{"compound": "LiNbO3-type ZnTiO3", "space_group": "R3c", "system": "Pb substituting for Zn, 1 in 8", "method": "r2SCAN+rVV10+SOC", "substitution energy E_sub [eV]": 2.51}
{"compound": "La4Zn3Si5", "space_group": "P-6m2", "system": "Cu substituting for Zn (site 1 of 2), 1 in 9", "method": "optB88-vdW", "remark": "doubtful: it includes the strain energy of another functional's geometry", "substitution energy E_sub [eV]": 0.13}
{"compound": "Ag2CO3", "space_group": "P-6", "system": "Al substituting for C (site 1 of 3), 1 in 6", "method": "SevenNet-l3i5 (machine-learned potential)", "substitution energy E_sub [eV]": -1.60}
{"compound": "kotoite-type Co3B2O6", "system": "copper replacing cobalt (site 1 of 2), 1/12 substitution", "method": "hybrid DFT (HSE06)", "remark": "not the ground state", "substitution energy E_sub [eV]": 1.81}
{"compound": "tetragonal MgInAlSe4", "space_group": "I-4, no. 82", "system": "germanium replacing aluminum, 1/8 substitution", "method": "N12", "remark": "doubtful: it includes the strain energy of another functional's geometry", "substitution energy E_sub [eV]": 2.08}
{"compound": "orthorhombic SrZrCu10", "space_group": "Pmmm, no. 47", "system": "zinc replacing copper (site 2 of 5), 1/20 substitution", "method": "optB88-vdW", "remark": "doubtful: it includes the strain energy of another functional's geometry", "substitution energy E_sub [eV]": -0.25}
{"compound": "trigonal Hf3Ir2CuAl3", "space_group": "P31m, no. 157", "system": "indium replacing iridium, 1/6 substitution", "method": "DFT-LDA", "remark": "doubtful: it includes the strain energy of another functional's geometry", "substitution energy E_sub [eV]": 2.69}
{"compound": "monoclinic HfPt2NiSi4", "space_group": "Pm, no. 6", "system": "silver replacing platinum (9-fold site), 1/8 substitution", "method": "hybrid DFT (HSE06)", "substitution energy E_sub [eV]": 2.28}
{"compound": "cubic Rb2LiInF6", "space_group": "Fm-3m, no. 225", "system": "barium replacing rubidium, 1/8 substitution", "method": "DFT (PBEsol)", "substitution energy E_sub [eV]": -0.75}
{"compound": "rhombohedral La3Ir8In", "space_group": "R3m, no. 160", "system": "germanium replacing indium, 1/4 substitution", "method": "SevenNet-0 (machine-learned potential)", "substitution energy E_sub [eV]": 0.33}
{"compound": "rhombohedral IrSF", "space_group": "R3m, no. 160", "system": "selenium replacing sulfur, 1/16 substitution", "method": "r2SCAN+D3(BJ)", "substitution energy E_sub [eV]": 0.51}
{"compound": "monoclinic ordered W0.25Mo0.75Se1.5Te0.5", "space_group": "Cm, no. 8", "system": "bismuth replacing selenium (site 1 of 3), 1/12 substitution", "method": "r2SCAN+rVV10", "substitution energy E_sub [eV]": 2.19}
{"compound": "tetragonal CaFePN", "space_group": "P4/nmm, no. 129", "system": "sodium replacing calcium, 1/8 substitution", "method": "DFT (PBEsol)", "substitution energy E_sub [eV]": 2.35}
{"compound": "tetragonal Pt2Ag", "space_group": "I4/mmm, no. 139", "system": "palladium replacing platinum, 1/18 substitution", "method": "optPBE-vdW", "substitution energy E_sub [eV]": -0.12}
{"compound": "tetragonal Ag2MnGeS4", "space_group": "I-4, no. 82", "system": "phosphorus replacing sulfur, 1/16 substitution", "method": "DFT (PBEsol)", "substitution energy E_sub [eV]": 1.21}
{"compound": "Ti6PdAu", "space_group": "Pm-3", "system": "Li substituting for Pd, 1 in 4", "method": "r2SCAN+SOC", "substitution energy E_sub [eV]": 2.84}